Computed values

Formula & Symmetry & System & Method & Remark & Result & experiment \\
\hline
Hf5Ge4 & Pnma & interstitial Kr & DFT (r2SCAN) & - & binding energy (BE) of one additional Kr atom -8.71 eV; V(host + one Kr atom) − V(host) 27.8 Å3; Kr-induced change in net cell magnetic moment (one atom added) 0.00 μB & - \\
AgCdInSe3 & C2221 & - & a fit to the RPA's screening (on r2SCAN's bands) & - & range-separation parameter 1.17 Å⁻¹ & - \\
monoclinic Hg$_{2}$ZnSe$_{3}$ & Cc, No. 9 & Ag at an interstitial site & the study of a defect (r2SCAN+rVV10, against HSE06's band edges) & - & defect formation energy at mid-gap under the most favorable growth conditions 0.41 eV; formation energy of the interstitial with the Fermi level at midgap, referenced to the pure element 0.41 eV & - \\
two-layer pseudowollastonite (CaSiO$_{3}$) & C2/c, No. 15 & - & hybrid DFT (HSE06) & - & enthalpy of formation -3.12 eV per atom & formation enthalpy -377.4 kcal/mol (α (pseudowollastonite), 298 K) \\
rhombohedral Cs$_{3}$Tb$_{2}$Br$_{9}$ & R$\bar{3}$c, No. 167 & - & r2SCAN+rVV10 & 4f moments left out & magnetic moment 0.00 μ_B/atom & - \\
tetragonal MgHgTe$_{2}$(001) slab & I$\bar{4}$2d, No. 122 & - & DFT (r2SCAN) & - & surface energy 0.31 J/m² & - \\
Zr2C & P-3m1 & - & DFT (PBEsol) & - & incompressibility 121 GPa & - \\
orthorhombic La$_{4}$Sn$_{5}$Si$_{2}$(001) slab & Pmm2, No. 25 & - & DFT (r2SCAN) & - & surface energy 0.61 J/m² & - \\
tetragonal MgGa$_{2}$GeN$_{4}$ & I$\bar{4}$2m, No. 121 & - & HSE06 with spin-orbit coupling where it matters, over all directions & - & electron effective mass m* 0.23 m_0 & - \\
orthorhombic K$_{2}$Cu$_{2}$Te$_{5}$(010) slab & Cmcm, No. 63 & - & RPBE & relaxed again to a volume 11% larger than its try's & ΔE_O (RPBE) 1.161 eV; DFT-RPBE OOH adsorption energy 3.47 eV; RPBE ΔΔE_ads (O − OOH) -2.31 eV & - \\
orthorhombic Sr$_{2}$SnS$_{4}$ & Ama2, No. 40 & - & hybrid DFT (HSE06) & - & theoretical direct band gap 3.60 eV; theoretical fundamental gap including spin–orbit effects 3.56 eV & - \\
tetragonal MgBe$_{7}$Sn$_{8}$As$_{16}$ & I$\bar{4}$, No. 82 & - & r2SCANh & - & V/N 22.7 Å³/atom & - \\
Hg2ZnTe3 & Cc & interstitial P & r2SCAN+rVV10 & - & binding energy (BE) of one additional P atom -2.45 eV; V(host + one P atom) − V(host) 26.9 Å3 & - \\
Mg8V5O16 & P-1 & - & DFT (r2SCAN) & - & magnetic moment 0.00 μ_B/atom & - \\
DAG (Dy$_{3}$Al$_{5}$O$_{12}$) & - & - & HSEsol & 4f levels left out & theoretical band gap 6.15 eV & - \\
orthorhombic Nd$_{2}$Rh$_{4}$In$_{3}$(021) slab & Cmce, No. 64 & - & DFT (r2SCAN) & - & electron work function 3.42 eV & - \\
Zn2Ni(BC4N4)3(CN)4 & P3m1 & - & r2SCAN+rVV10 & - & shear modulus 6 GPa; modulus of elasticity in tension 15 GPa & - \\
rhombohedral Ti$_{2}$PSe$_{2}$ & R$\bar{3}$m, No. 166 & - & r2SCAN+rVV10 & - & magnetic moment 0.00 μ_B/atom & - \\
orthorhombic ThSn$_{2}$(131) slab & Cmcm, No. 63 & - & DFT (r2SCAN) & - & electron work function 3.83 eV & - \\
hexagonal Na$_{5}$Ru$_{19}$P$_{12}$ & P$\bar{6}$2m, No. 189 & - & DFT (r2SCAN) & - & enthalpy of formation -0.53 eV per atom & - \\
orthorhombic CaB$_{2}$C$_{4}$ & Amm2, No. 38 & - & r2SCAN+rVV10 & - & V/N 11.2 Å³/atom & - \\
monoclinic Hf$_{2}$NbC$_{2}$ & C2/c, No. 15 & F at an interstitial site & DFT (r2SCAN) & - & binding energy (BE) of one additional F atom 3.81 eV; V(host + one F atom) − V(host) 3.1 Å3; F-induced change in net cell magnetic moment (one atom added) 0.00 μB & - \\
Ca3Ga2N4 & C2/c & neutral N vacancy, N-rich & DFT (r2SCAN) & - & E$_{f}$ 3.27 eV & - \\
cubic ScCoNiSn(110) slab & F$\bar{4}$3m, No. 216 & - & DFT (r2SCAN) & - & hydrogen adsorption energy calculated with the r²SCAN functional -1.01 eV; sulfur adsorption energy calculated with the r²SCAN functional -3.23 eV; E$_{ads}$(H) − E$_{ads}$(S) (r2SCAN) 2.21 eV & - \\
cubic Lu$_{2}$AuHg(110) slab & Fm$\bar{3}$m, No. 225 & - & the study of adsorption in BEEF-vdW (on RPBE's structures) & - & Bayesian error estimate σ for the adsorption energy of hydrogen (BEEF-vdW) 0.09 eV; BEEF-vdW ensemble spread in ΔE$_{ads}$(CO) 0.20 eV; Bayesian error estimate (BEEF-vdW) for the difference in hydrogen and CO adsorption energies 0.14 eV & - \\
cubic WSi$_{15}$F$_{64}$ & P$\bar{4}$3m, No. 215 & - & rev-vdW-DF2 & - & enthalpy of formation -3.12 eV per atom & - \\
monoclinic Sb$_{4}$Te$_{5}$Se & Cm, No. 8 & - & hybrid DFT (HSE06) & - & theoretical direct band gap 0.38 eV & - \\
TiReB & P-62m & (10-10) surface, slab: large & DFT (r2SCAN) & - & hydrogen adsorption energy calculated with the r²SCAN functional -1.25 eV; nitrogen adsorption energy calculated with the r²SCAN functional -2.24 eV; E$_{ads}$(H) − E$_{ads}$(N) (r2SCAN) 0.985 eV & - \\
cubic Li$_{2}$AuSb(311) slab & F$\bar{4}$3m, No. 216 & - & r2SCAN+rVV10 & perhaps lowered by a distortion & surface energy 0.72 J/m² & - \\
monoclinic LaAs$_{2}$P$_{3}$ & P2$_{1}$/m, No. 11 & - & hybrid DFT (HSE06) & - & V/N 22.2 Å³/atom & - \\
orthorhombic CaZn$_{2}$AlSi(001) slab & Imm2, No. 44 & - & DFT (r2SCAN) & - & ΔE$_{ads}$ of undissociated CH$_{4}$ at the r²SCAN level -0.11 eV & - \\
Y3IrO6 & R-3 & - & DFT (r2SCAN) & - & V/N 13.5 Å³/atom & - \\